Simulation summary

| Compound | Space group | System | Functional | Remark | Result |
|---|---|---|---|---|---|
| Sc6SnSe5 (scandium tin selenide) | C2/m | neutral missing selenium atom (V_Se) (site 3 of 3), 36-atom host supercell | r2SCAN+D3(BJ) | - | average DOS within approximately ±0.4 eV of the Fermi level 0.532 states/eV per atom |
| TiCo4Pt | F-43m | neutral Co vacancy, 24-atom cell | DFT-PBEsol | doubtful | average DOS within approximately ±0.4 eV of the Fermi level 1.234 states/eV per atom; spin polarization around the Fermi energy -57.73 %; total spin magnetic moment of the cell 20.69 Bohr magnetons; maximum local spin moment 1.542 Bohr magnetons |
| Ta2V4RhNi | Pm | - | DFT-r2SCAN | - | average DOS within approximately ±0.4 eV of the Fermi level 0.999 states/eV per atom; modulus of rigidity (Hill average) 101.9 GPa; Hill Young's modulus E_H 265.0 GPa; excess enthalpy over a mechanical mixture of Pm-3 V6RhNi and Pm-3 Ta6RhNi 34.80 meV/atom; Poisson's ratio from the Hill-averaged bulk and shear moduli 0.300; longitudinal acoustic velocity (polycrystalline average) 5.795 km s⁻¹ |
| In-Sn compound InSn3 | I4/mmm | - | MS-PBEl | - | average DOS within approximately ±0.4 eV of the Fermi level 0.514 states/eV per atom |
| Nb-Mo-Mn compound Nb6Mo5Mn | Immm | neutral manganese-on-molybdenum antisite (Mn_Mo) (site 1 of 3), 24-atom host supercell | r2SCAN+rVV10 | - | average DOS within approximately ±0.4 eV of the Fermi level 0.650 states/eV per atom |
| Mn-Au-Zn compound MnAu4Zn3 | P4/mmm | - | DFT-PBEsol | not the ground state | average DOS within approximately ±0.4 eV of the Fermi level 0.337 states/eV per atom; spin polarization around the Fermi energy -19.22 %; maximum local spin moment 3.787 Bohr magnetons |
| LaPt2ZnSi (lanthanum platinum zinc silicide) | P4/nmm | - | optB88-vdW | - | average DOS within approximately ±0.4 eV of the Fermi level 0.672 states/eV per atom |
| HfZrCS | P-6m2 | neutral missing sulfur atom (V_S) (next to 6 Zr), 32-atom host supercell | DFT-r2SCAN | - | average DOS within approximately ±0.4 eV of the Fermi level 0.255 states/eV per atom |